First-principles data

| compound | case | theory | remark | result |
|---|---|---|---|---|
| near-interfacial O_i defect in the SiO₂-on-4H-SiC(1-100) structure | d = 4.7 Å into a-SiO₂ (interface 2), coordination 1 O + 1 Si for charge 0 and 2 Si for charge -2 | TASK | one site in one model; the same calculation in HSE06 missed its lab check | 0/-1 CTL referenced to the 4H-SiC VBM 0.73 eV; -1/-2 CTL referenced to the 4H-SiC VBM 1.08 eV |
| monoclinic zirconia | F–F defect pair (F_O–F_O), charge state +1, total spin 1/2, O sites with CN = 3 (avg. O–Zr 2.09 Å) and CN = 3 (avg. 2.09 Å), point group ≈ C1 | DD-PBE0 on HSE06 geometries | - | total spin-up minus spin-down population of the F atoms 0.06 electrons; total spin-up minus spin-down population of the O atoms 0.25 electrons; total spin-up minus spin-down population of the Zr atoms 0.69 electrons |